Simulation summary

A freestanding 0.41-nm-diameter nanowire oriented along the [001] direction of HfSi₂ (Cmcm) (3-atom HfSi₂ repeat unit, competing spin configuration, largest moment 0.72 μB, sum of moments 0.78 μB) was studied in RPBE on rescaled r2SCAN geometries (remark: functionals differ widely on its moments), where its relative energy per 3-atom cell (above its spin state with moments of up to 0.25 μB that sum to 0.27 μB) equals 0.002 eV.